Compound  System  Functional  Remark  Result
clean W(110)  C atom (in C8H8O2Ru; bonded to 2 H and 2 C; one of 2 alike) of reacted tricarbonyl(1,3-cyclohexadiene)ruthenium (split into C8H8O2Ru (on W) and CO (on W)), coverage 0.88 per nm²  r²SCAN ΔSCF on r²SCAN+rVV10 geometries  not checked against measurements; other products may be lower  initial-state part of the C 1s shift (relative to C bonded to 2 H and 2 C in gaseous Ru(chd)(CO)3, after adding the adsorbate-free surface's work function) 0.42 eV
clean CoSi2(111) surface with Si–Co–Si trilayer termination  C atom (bonded to 3 H and N; one of 4 alike) of intact adsorbed SiMe2(NMe2)2, coverage 0.91 per nm²  r²SCAN ΔSCF on r²SCAN+rVV10 geometries  not checked against measurements  initial-state part of the C 1s shift (relative to C bonded to 3 H and N in gaseous SiMe2(NMe2)2, after adding the adsorbate-free surface's work function) 2.31 eV
Ir(111)-(2×2) with 0.25 ML of O in fcc sites  C atom (bonded to H and 2 C; one of 4 alike) of intact adsorbed benzotriazole, coverage 0.98 per nm²  r²SCAN ΔSCF on r²SCAN+rVV10 geometries  not checked against measurements  initial-state part of the C 1s shift (relative to C bonded to H and 2 C in gaseous benzotriazole, 1.38 and 1.40 Å from its heavy neighbours, after adding the adsorbate-free surface's work function) 1.42 eV
monoclinic HfO2  v(O)–C(O) pair, charge -2, on the O site with 4 Hf at 2.14 to 2.25 Å, atom: C with 4 Hf at 2.08 to 2.15 Å and 1 O at 2.63 Å, part of the defect  r²SCAN ΔSCF  such values missed their lab check  C 1s BE shift due to initial-state effects, relative to the C_i defect at q = +4 -10.75 eV
amorphous Al2O3 surface at a coverage of 7.2 F atoms per nm²  C atom (bonded to H and 2 O) of intact adsorbed HCOOH, coverage 0.90 per nm²  r²SCAN ΔSCF on r²SCAN+rVV10 geometries  not checked against measurements; one small patch, and a learned potential made the glass; the surface is metastable, as it has a lower form  initial-state part of the C 1s shift (relative to C bonded to H and 2 O in gaseous HCOOH) 2.55 eV
Si(100)-(2×1) with the dangling bond of every dimer atom saturated by one H  C atom (in C10H14IrO4; bonded to O and 2 C; one of 4 alike) of the adsorbed product of the step Si-H* + Ir(acac)3 → Si-Ir(acac)2* + Hacac, coverage 0.85 per nm²  r²SCAN ΔSCF on r²SCAN+rVV10 geometries  not checked against measurements; the product may have lower forms  initial-state part of the C 1s shift (relative to C bonded to O and 2 C in gaseous Ir(acac)3) 1.11 eV
dehydrated a-SiO2 surface carrying free OH groups (1.4 per nm²) alongside strained, exposed Si atoms  C atom (in CO2; bonded to 2 O, and to O of the surface) of reacted CO2 (inserted into a surface Si-O bond), coverage 0.69 per nm²  r²SCAN ΔSCF on r²SCAN+rVV10 geometries  not checked against measurements; one small patch, and a learned potential made the glass; the surface is metastable, as it has a lower form; other products may be lower  initial-state contribution to the C 1s core-level shift relative to C bonded to 2 O in gas-phase CO2 0.76 eV
hydroxylated (-111) face of monoclinic-phase ZrO2 bearing 4.5 bridging OH groups per square nanometer  C atom (bonded to 2 O and C) of intact adsorbed acetic acid, coverage 0.75 per nm²  r²SCAN ΔSCF on r²SCAN+rVV10 geometries  not checked against measurements; at best metastable, as a reacted form is lower; a bond of the surface opens  initial-state C 1s binding energy shift with respect to C bound to 2 O and another C in gaseous AcOH 0.31 eV
Ru(0001) slab with H adatoms in threefold fcc sites at full monolayer coverage  C atom (in C11H24HfN3, which has no bond to the surface; bonded to 3 H and N; 7.1 Å above the adsorbate-free surface's top heavy atom; one of 5 alike) of reacted HfCp(NMe2)3 (turned into C11H24HfN3 (with H from the slab, with no bond to the surface)), coverage 0.99 per nm²  r²SCAN ΔSCF on r²SCAN+rVV10 geometries  not checked against measurements; other products may be lower  initial-state part of the C 1s shift (relative to C bonded to 3 H and N in gaseous HfCp(NMe2)3, after adding the adsorbate-free surface's work function) 2.53 eV
(111)-oriented TiN with O on every N site of the next growth layer and H attached to one of every three such O atoms  C atom (in C6H19N2Si, which has no bond to the surface; bonded to 3 H and N; C-N 1.49 Å; one of 3 alike) of reacted SiMe2(NMe2)2 (turned into C6H19N2Si (with H from the slab, with no bond to the surface)), coverage 1.08 per nm²  r²SCAN ΔSCF on r²SCAN+rVV10 geometries  not checked against measurements; an idealized termination; other products may be lower  initial-state part of the C 1s shift (relative to C bonded to 3 H and N in gaseous SiMe2(NMe2)2, after adding the adsorbate-free surface's work function) 1.56 eV
clean Mo(110)  C atom (in C4H12N2Sn; bonded to 3 H and N; one of 4 alike) of reacted Sn(NMe2)4 (split into C4H12N2Sn (on Mo) and 2 × C2H6N (on Mo)), coverage 0.89 per nm²  r²SCAN ΔSCF on r²SCAN+rVV10 geometries  not checked against measurements; other products may be lower  initial-state ΔBE of C 1s (reference: C bonded to 3 H and N in Sn(NMe2)4 vapor, work function of the adsorbate-free surface added) 1.37 eV
bare, unpassivated (110) NiAl  C atom (bonded to 3 H and N; one of 4 alike) of intact adsorbed SiH2(NMe2)2, coverage 1.08 per nm²  r²SCAN ΔSCF on r²SCAN+rVV10 geometries  not checked against measurements  initial-state part of the C 1s shift (relative to C bonded to 3 H and N in gaseous SiH2(NMe2)2, after adding the adsorbate-free surface's work function) 1.48 eV